Calculated properties

CoAuSn6 (R-3) | r2SCAN | formation energy: 0.11 eV atom⁻¹
tetragonal CaIn7Pd2(100) surface (I4/mmm, no. 139), slab thickness = 4.6 Å | r²SCAN+SOC (remark: doubtful: it includes the strain energy of another functional's geometry) | surface energy: 0.78 J m⁻²
tetragonal CuMg7O8 (P4/mmm, no. 123) | LAK (remark: doubtful: a missing or small moment may come from starting with too little spin, or none) | N(E) within ~0.4 eV of E_F: 0.140 states/eV per atom
tetragonal ordered Cd0.8Zn0.2Te (I-4m2, no. 119), neutral V_Cd (site 2 of 2), 30-atom cell, chemical potentials of the pure elements | r2SCAN | ΔE_f: 2.98 eV